DFT results

[RPBE ΔSCF on r²SCAN+rVV10 geometries] pristine NiSi(010) in the Pnma setting with b as the smallest lattice parameter, surface Ni atom (bonded to 6 Si, and to Zn of the adsorbate; 1.4 Å below the adsorbate-free surface's top heavy atom) beside reacted ZnEt2 (split into C2H5Zn (on Ni and Si) and C2H5 (on Si)), surface coverage 0.44 nm⁻² (remark: its lab check passed, but had no case like this; the thin slab distorts; the surface is metastable, as it has a lower form; its calibration, in a metal, may not carry over; other products may be lower): core-level Ni 2p3/2 binding energy (from the Fermi level, calibrated to one measured line) = 853.39 eV
[RPBE ΔSCF on r²SCAN+rVV10 geometries] clean NiAl(110) slab, surface Ni atom (bonded to 6 Al and 4 Ni, and to Al of the adsorbate; 0.2 Å below the adsorbate-free surface's top heavy atom) beside intact adsorbed AlMe2(OiPr), surface coverage 1.08 nm⁻² (remark: its lab check passed, but had no case like this): core-level Ni 2p3/2 binding energy (from the Fermi level, calibrated to one measured line) = 852.88 eV, core-level Ni 2p3/2 binding-energy shift (relative to the substrate's own line) = 0.01 eV